First-principles data

According to Boltzmann equation in r2SCAN, GaInAg2Te3Se (No. 1) (temperature: 300) has an isotropic average of the lattice thermal conductivity tensor at room temperature (Boltzmann transport, r2SCAN meta-GGA) of 1.17 W/(m K), a lowest principal lattice thermal conductivity at room temperature from the phonon Boltzmann equation with r2SCAN force constants of 1.13 W/(m K), a lattice thermal conductivity anisotropy ratio κ_max/κ_min at room temperature (BTE, r2SCAN) of 1.08, a mean relative phonon linewidth at room temperature (BTE, r2SCAN) of 4.62 % and a wave-like tunneling fraction of the lattice thermal conductivity at room temperature from the Boltzmann transport equation with r2SCAN of 7.11 %.

At the Boltzmann equation in r2SCAN+rVV10 level, Y2TeS2 (No. 71) (temperature: 300) shows an isotropic average of the lattice thermal conductivity tensor at room temperature (Boltzmann transport, r2SCAN meta-GGA) of 4.79 W/(m K), a lowest principal lattice thermal conductivity at room temperature from the phonon Boltzmann equation with r2SCAN force constants of 3.45 W/(m K), a lattice thermal conductivity anisotropy ratio κ_max/κ_min at room temperature (BTE, r2SCAN) of 1.61, a r2SCAN+vdW average phonon linewidth-to-frequency ratio at room temperature of 6.5 % and a wave-like tunneling fraction of the lattice thermal conductivity at room temperature from the Boltzmann transport equation with r2SCAN of 2.32 %.

According to Boltzmann equation in r2SCAN, Al2Os (No. 139) (temperature: 300) has an isotropic average of the lattice thermal conductivity tensor at room temperature (Boltzmann transport, r2SCAN meta-GGA) of 23.17 W/(m K), a lowest principal lattice thermal conductivity at room temperature from the phonon Boltzmann equation with r2SCAN force constants of 22.80 W/(m K), a lattice thermal conductivity anisotropy ratio κ_max/κ_min at room temperature (BTE, r2SCAN) of 1.02, a mode-averaged phonon linewidth normalized by frequency at room temperature with the r2SCAN meta-GGA of 0.8 % and a wave-like tunneling fraction of the lattice thermal conductivity at room temperature from the Boltzmann transport equation with r2SCAN of 0.41 %.

According to Boltzmann equation in r2SCAN, Hg3Ca3Sb4 (No. 220) (temperature: 300) has an isotropic average of the lattice thermal conductivity tensor at room temperature (Boltzmann transport, r2SCAN meta-GGA) of 0.26 W/(m K), a lowest principal lattice thermal conductivity at room temperature from the phonon Boltzmann equation with r2SCAN force constants of 0.26 W/(m K), a lattice thermal conductivity anisotropy ratio κ_max/κ_min at room temperature (BTE, r2SCAN) of 1.00, a mean relative phonon linewidth at room temperature (BTE, r2SCAN) of 7.85 % and a wave-like tunneling fraction of the lattice thermal conductivity at room temperature from the Boltzmann transport equation with r2SCAN of 55.73 %.